First-principles data

formula  symmetry  system  functional  result
Sc2CoSn  P4/mmm  -  DFT (PBEsol)  N(E) within ~0.2 eV of E_F 0.601 states/eV per atom; Fermi velocity averaged over the Fermi surface 4.017 10⁵ m/s; spin polarization near E_F -8.85 %; MAE (positive for easy axis) 0.001 meV per atom; magnetocrystalline anisotropy energy density (positive for an easy axis) 0.011 MJ/m³; orbital moment of the most magnetic element 0.036 Bohr magnetons
CaScIn6  #123  -  WC  N(E) within ~0.2 eV of E_F 0.553 states/eV per atom
Ta2TiSiC4  P3m1  -  r2SCAN meta-GGA  N(E) within ~0.2 eV of E_F 0.456 states/eV per atom; G_VRH 69.72 GPa; VRH Young's modulus 187.6 GPa; C11 319.3 GPa; C12 129.8 GPa; C13 164.9 GPa
ScMnPt2  #123  -1.2% biaxial strain in the (001) plane  DFT (PBEsol)  N(E) within ~0.2 eV of E_F 0.433 states/eV per atom; Fermi velocity averaged over the Fermi surface 4.220 10⁵ m/s; spin polarization near E_F -81.31 %; highest spin magnetic moment among all atomic sites 3.523 Bohr magnetons; orbital moment of the most magnetic element 0.041 Bohr magnetons; average in-plane stress (tensile positive) -3.224 GPa
Mo3Pt4Co  Cmm2  on the lattice of Mo3Ru4Co  r²SCAN+rVV10  N(E) within ~0.2 eV of E_F 0.837 states/eV per atom
RhPdAs  #129  -  LAK  N(E) within ~0.2 eV of E_F 0.147 states/eV per atom
Fe3CoPtNi  #99  -  WC  N(E) within ~0.2 eV of E_F 0.966 states/eV per atom; spin polarization near E_F -62.96 %; highest spin magnetic moment among all atomic sites 2.767 Bohr magnetons
Fe2C  #140  -  BEEF-vdW  N(E) within ~0.2 eV of E_F 0.757 states/eV per atom; spin polarization near E_F -46.70 %; highest spin magnetic moment among all atomic sites 1.953 Bohr magnetons; MAE (positive for easy axis) -0.023 meV per atom; magnetocrystalline anisotropy energy density (positive for an easy axis) -0.414 MJ/m³; orbital moment of the most magnetic element 0.037 Bohr magnetons